First-principles data

Stillinger-Weber (force field) gives CdZn5S4Se2 in P3m1, trigonal a lowest ω_opt(Γ) (< 0 if imaginary) of 40.33 cm⁻¹.
r2SCAN predicts that Y2CN2O2 in P-3m1, trigonal (on the lattice of Lu2CN2O2) (remark: without LO-TO splitting) has a highest Γ-point phonon frequency of 2191 cm⁻¹.
LDA gives SbGa2NAs2 in Imm2, orthorhombic (remark: doubtful: it includes the strain energy of another functional's geometry) a formation energy from the elements of 0.06 eV atom⁻¹.
BLYP+D3(BJ) gives Cd8SeTe7 in P-4m2 a mean atomic volume of 33.3 Å³/atom.
WC gives In2AlAs2Sb in I-4m2, tetragonal a calculated E_gap of 0.00 eV.
LDA predicts that ZrSnO4 in I41md, tetragonal has a formation energy from the elements of -2.89 eV atom⁻¹.
PBEsol predicts that Sr2AgO2Cl in R-3m has a mean atomic volume of 21.7 Å³/atom.
HSE06 predicts that InVO4 in Cmcm (-1.6% uniaxial strain along [100]) has a calculated E_gap of 4.75 eV.
PBEsol predicts that Sc2Se3 in P21/m, monoclinic (remark: doubtful) has an electron effective mass of 0.68 m_e.
B1WC gives delafossite AgAlO2 in R-3m, rhombohedral (+1.6% biaxial strain in the (10-10) plane) (remark: doubtful: the k-points may have missed a band edge, or a crossing of bands) a calculated E_g^dir of 4.308 eV.
r2SCAN gives Cs4AuIBrCl in P2/m, monoclinic a calculated E_gap of 3.68 eV.
vdW-DF-cx predicts that Ca2PdAuP2 in P-6m2, hexagonal has a formation energy from the elements of -0.98 eV atom⁻¹.